an optimally tuned hybrid (PBE-based) predicts that lead aluminate in Ama2 has an optimally tuned short-range exact-exchange fraction of 31.3 % and a Wannier function spread (tuning orbital) of 1.38 Å².